Simulation summary

DFT-PBEsol run on VNbTaO6 (P42nm), spins alternating (001) planes finished: calculated band gap = 0.0 eV
DFT (LDA) run on trigonal VTaHfN₃ (#156) finished: calculated band gap = 0.0 eV
DFT (LDA) run on orthorhombic Al₅Ru₆W (#65) finished: calculated band gap = 0.0 eV
DFT-PBEsol run on Al5P2As3 (I-4m2) finished: calculated band gap = 1.3 eV
r2SCAN+D3(BJ) run on HfZr2STe5 (Cm), -0.5% biaxial strain in the (001) plane finished: calculated band gap = 0.0 eV
DFT-PBEsol run on NiRuCu3 (Imm2), +3.38% shear strain between [010] and [100] finished: calculated band gap = 0.0 eV
DFT-HSE06 run on orthorhombic InCa₂ (#63), under 3 GPa pressure finished: calculated band gap = 0.0 eV
vdW-DF-C09 run on orthorhombic In₄PtIrBa₂ (#38) finished: calculated band gap = 0.0 eV
r2SCAN+D3(BJ) run on monoclinic C₄H₄I₂CdN₂ (#15) finished: calculated band gap = 2.0 eV
r2SCAN+rVV10 run on orthorhombic PdNi₅Si₃ (#38) finished: calculated band gap = 0.0 eV
DFT-HSE06 run on triclinic Cu₃Na₃P₂S₈ (#1) finished: calculated band gap = 3.2 eV
DFT-HSE06 run on orthorhombic YScO₃ (yttrium scandate) (#62), -3% axial strain along [001] at fixed cross-section finished: calculated band gap = 6.4 eV; vs experiment: YScO3 (phase not stated): band gap = 5.8 eV (film, co-sputtered on Ge)